DFT results

Calculations on LaSbS3 in Pnma, no. 62 with r2SCAN+rVV10 (remark: without LO-TO splitting) yield a highest Γ-point phonon frequency of 321 cm^-1.

With r²SCAN, we obtain for the (0001) face of Y4N3 in R-3m, no. 166 a work function of 4.33 eV.

Calculations on La5AlSi2O13 in Pm with r²SCAN yield a bulk elastic modulus of 129 GPa.

With r2SCAN0, of the electrons alone, at long wavelengths, we obtain for R-Nb2O5 in C2/m a birefringence magnitude of 0.079 and an index of refraction (n) of 2.034. As measured, Nb2O5 (B, C2/c) has a refractive index of 2.64 (at 632.8 nm).

Calculations on the (310) surface of Mn3GaN in Pm-3m with r²SCAN yield a work function of 3.97 eV.

Calculations on In4Sc2O9 in P-3c1, no. 165 with r²SCAN yield a rigidity modulus of 73 GPa and a Young's modulus of 192 GPa.

With HSE06, we obtain for tetragonal SiS2 (temperature: 300) a c-axis lattice thermal conductivity at room temperature from the Boltzmann transport equation with HSE06 of 15.31 W/(m·K).

With PBEsol, we obtain for Sc5As4Te in P63/mmc, no. 194 a V/N of 20.7 Å³ per atom.

Calculations on Mg2GeSiP4 in I-4 with r2SCAN, Reuss's bound at 300 K yield a bulk modulus (Reuss bound) at room temperature calculated with r²SCAN of 72.5 GPa.

Calculations on Fe4Mn3 in I4/mmm, no. 139 with r2SCAN+DMFT at 600 K with a fixed double counting yield a resistivity change with the assumed scattering rate scaled by 0.1 of 5 %, a S²σ (paramagnetic, DMFT, T = 600 K) of 0.1 μW/(cm K²) and an electronic thermal conductivity κe in the paramagnetic state at 600 K from DMFT of 15.2 W/(m·K).

With r2SCAN0, we obtain for Sr12Al14O33 in P1 a ΔEf of -3.31 eV per atom.

With r2SCAN+rVV10, we obtain for the (010) face of C3O6N8 in P21212, no. 18 an ionization energy of 7.72 eV.

Calculations on the (001) surface of orthorhombic CaZrO3 in Pnma with r2SCAN+rVV10 yield a surface formation energy of 1.50 J/m^2.

With GW (G0W0 from r2SCAN), we obtain for Si(CN2)2 in Pn-3m a computed bandgap of 7.00 eV.

With r²SCAN, we obtain for the (112) face of SnGa2Te in P-4m2, no. 115 an ionization energy of 4.67 eV.

Calculations on SnNiEr in Pnma, no. 62 with r²SCAN yield a photon-energy span of the hyperbolic band of 0.00 eV, a CIELAB chroma C*ab of 5, a CIELAB lightness of 72, an a* (CIE 1976 L*a*b*) of 4, a CIELAB yellow-blue coordinate b* of 2 and a minimum principal-axis plasma energy ħω_p,min of 3.28 eV.